baddeleyite-type hafnium(IV) oxide, complex of an O-site vacancy and a substitutional Sn impurity at the Hf site (VO–SnHf), 3-coordinate O site, mean O–Hf bond length 2.08 Å, spin-only moments 0 μB (charge 0) and 1 μB (charge -1)
functional: HSE06
remark: such barriers missed their lab check, and real ones can be far lower
height of the crossing point above the initial-state minimum in the configuration coordinate diagram, electron capture at q = 0: 0.00 eV
Eb (Marcus), electron capture, q = 0: 0.00 eV

alpha-quartz silicon(IV) oxide, complex of a H interstitial and a substitutional Hf impurity at the Si site (H_{i}–Hf_{Si}), net spin moment: 1 μB for charge 0, 0 μB for charge -1, metastable defect configuration for charge 0
functional: r²SCAN
remark: one charge is never the lowest (negative U); one vibration describes it poorly; such barriers missed their lab check, and real ones can be far lower
height of the crossing point above the initial-state minimum in the configuration coordinate diagram, electron capture at q = 0: 0.05 eV
Eb (Marcus), electron capture, q = 0: 0.10 eV
ΔEb for hole capture, q = -1 (classical, from potential energy curves along the configuration coordinate): 0.62 eV
Marcus barrier for hole capture in charge state -1: 0.05 eV